First-principles data

Formula, System, Functional, Remark, Interatomic distance of the Cl-Zn bond (substrate to adsorbate) [angstrom]
"Si0.5Ge0.5(100)-(2×1), with one Cl on each dimer atom", "surface Cl atom (bonded to Zn of the adsorbate; 0.8 Å below the adsorbate-free surface's top heavy atom) beside reacted ZnEt2 (split into C2H5ClZn (with Cl from the slab, on Cl) and C2H5 (on Ge)), coverage 0.82 per nm²", r2SCAN+rVV10, one random arrangement of the alloy; other products may be lower, 2.17